With r²SCAN, we obtain for Co₂Tb₂I (space group P6₃/mmc, No. 194) a spectral reflectance R(λ) at 450 nm of 41 %, a spectral reflectance R(λ) at 550 nm of 44 %, a spectral reflectance R(λ) at 633 nm of 42 % and a spectral reflectance R(λ) at 650 nm of 41 %.
Calculations on Y₈CP₃S₃ (space group R3̄m, No. 166) with r²SCAN yield a spectral reflectance R(λ) at 450 nm of 25 %, a spectral reflectance R(λ) at 550 nm of 23 %, a spectral reflectance R(λ) at 633 nm of 15 % and a spectral reflectance R(λ) at 650 nm of 15 %.
Calculations on CuErP₂ (space group Pnma, No. 62) with r²SCAN yield a spectral reflectance R(λ) at 450 nm of 44 %, a spectral reflectance R(λ) at 550 nm of 44 %, a spectral reflectance R(λ) at 633 nm of 42 % and a spectral reflectance R(λ) at 650 nm of 42 %.
With r²SCAN, we obtain for Mg3TiPt12 (space group P4/mmm) a spectral reflectance R(λ) at 450 nm of 64 %, a spectral reflectance R(λ) at 550 nm of 66 %, a spectral reflectance R(λ) at 633 nm of 67 % and a spectral reflectance R(λ) at 650 nm of 67 %.